DFT results

formula  space group  system  theory  remark  result
MAX-phase Ta2GaC  -  phosphorus incorporated on the carbon sublattice, 1 in 8  PBEsol  -  density of states within about 0.4 eV of the Fermi energy 0.401 states/eV per atom
orthorhombic CaH2F4  Fddd  (010) surface, 5.0 Å film  r2SCAN  -  IP 9.4 eV
tetragonal TiNb4C4  I4/m  -  r2SCAN  -  formation energy from the elements -0.8 eV atom⁻¹
RbNa2AcI6  R3  neutral Na vacancy (site 2 of 2), 30-atom cell  r2SCAN  -  average outward relaxation of the first-neighbor shell around the defect 0.039 angstrom; maximum host-atom displacement Δr_max 2.362 angstrom
trigonal Fe2Co2PtNi  P-3m1  (11-20) surface, 8.1 Å film  LDA  doubtful: it includes the strain energy of another functional's geometry  surface energy per unit area 2.8 J/m^2
monoclinic Cu2HgGeSSe3  Cm  (010) surface, 4.0 Å film  HSE12s  -  IP 6.4 eV
monoclinic ordered In0.6Al0.4P  C2/m  (100) surface, 16.2 Å film  HSE06  doubtful  density of states within about 0.2 eV of the Fermi energy 0.193 states/eV per atom
GdHg  -  (110) film, about 13 Å thick, with Mn for the outermost Gd  PBEsol  -  density of states within about 0.2 eV of the Fermi energy 1.028 states/eV per atom; spin polarization near the Fermi level -10.87 %; maximum local spin moment 7.095 μ_B
monoclinic ordered Cs0.5Rb1.5CdSn  Pm  neutral tin vacancy (8-fold site), 32-atom cell  vdW-DF-C09  doubtful  total magnetic moment per cell 0.000 μ_B
La2Rh3Zn  R-3m  Cu substituting for Zn, 1 in 4  r2SCAN  -  substitutional energy 0.7 eV
rhombohedral Hf2S3  R-3  neutral hydrogen interstitial, 30-atom cell, S-rich  SevenNet-0 (machine-learned potential)  -  E_form 0.4 eV
orthorhombic Sr4IrRuO8  Cmmm  -  PBEsol  -  computed E_gap 0.0 eV
MgSn2HgTe4  P2/m  neutral Hg vacancy, 32-atom cell  PBEsol  -  density of states within about 0.4 eV of the Fermi energy 0.291 states/eV per atom
Y2Ge3  Immm  (001) surface, 12.5 Å film  r2SCAN  -  mean distance to the closest neighbouring atom 2.795 angstrom; film thickness measured between the outermost atomic centers 11.57 angstrom; shortest interatomic distance 2.545 angstrom
trigonal YScCSe  P-3m1  germanium incorporated on the carbon sublattice (next to 6 Sc), 1 in 8  r2SCAN  -  density of states within about 0.4 eV of the Fermi energy 0.087 states/eV per atom
monoclinic Rh3PtGa2  P2/m  neutral oxygen interstitial, 24-atom cell, from the pure elements  MACE-MPA-0 (machine-learned potential)  -  E_form 0.9 eV